Calculated properties

compound & case & method & remark & result \\
\hline
gaseous Hf(CF3)Cl3 & name: trichloro(trifluoromethyl)hafnium & ωB97M-V//ωB97X-D3(BJ) & not checked against measurements; probably too low, as the hole spreads too widely & vertical ionization energy 11.37 eV \\
gaseous Cu(allyl)2 & name: bis(allyl)copper & CCSD(T)//ωB97X-D3(BJ) & not checked against measurements & vertical ionization energy 6.27 eV; adiabatic ionization energy 5.65 eV; vertical electron affinity 0.77 eV; adiabatic electron affinity (the anion is rearranged) 1.89 eV; anion vertical detachment energy (the anion is rearranged) 3.06 eV \\